Simulation summary

formula	symmetry	case	theory	remark	isotropic ¹¹⁵In hyperfine coupling a [MHz]	axial ¹¹⁵In hyperfine coupling b (A∥ = a + 2b) [MHz]
bixbyite In2O3	Ia-3	Mo on In's site next to interstitial F, charge 0, spin 1, on the In site with 6 O at a mean 2.19 Å, about C1 symmetry, nucleus: In with 6 O at 2.13 to 2.22 Å, 3.35 Å from the atom with the most spin	PBEsol on HSE06 geometries	rough, as it's sensitive to the k-mesh; the isotropic part lacks core polarization	175	0.94